Crystal  Space group  Method  Remark  Formation energy [eV per atom]
CsKMoOF$_{5}$  Imm2  GGA-PBEsol  -  -2.66
Pt3Ni4  R-3m  GGA-PBEsol  -  0.07
FrNa$_{2}$LiCu$_{2}$P$_{2}$  C2/m  r²SCAN  -  -0.44
Pd$_{3}$C  R$\bar{3}$c  LDA  doubtful: it includes the strain energy of another functional's geometry  0.17
ordered Mg$_{4}$Ta$_{1.5}$Nb$_{0.5}$O$_{9}$  P3  HSE  -  -2.95
ScPo  P6$_{3}$/mmc  GGA-PBEsol  -  -0.72
Y2Sc6Sb3As5  Imm2  SevenNet-l3i5 (machine-learned potential)  -  -1.19
BaAs2P  C2/m  PET-OMat-S (machine-learned potential)  -  -0.62
K$_{2}$MnCl$_{6}$  Fm$\bar{3}$m  GGA-PBEsol  -  -1.47
MgYRh$_{2}$SnSi  C2/m  optB88-vdW  doubtful: it includes the strain energy of another functional's geometry  -0.56
PdNiSn4  P21/c  BEEF-vdW  doubtful: it includes the strain energy of another functional's geometry  -0.13
YAgCu  I4mm  LDA  doubtful: it includes the strain energy of another functional's geometry  -0.22
pyrite-type SnN$_{2}$  -  WC  doubtful: it includes the strain energy of another functional's geometry  0.08
Ba$_{3}$W$_{2}$O$_{9}$  R$\bar{3}$c  HSE  -  -2.70
V2WSi6  C222  HSE  -  -0.47
BiGaSnTe  R3m  PET-OMAD-S (machine-learned potential)  doubtful: it includes the strain energy of another functional's geometry  -0.07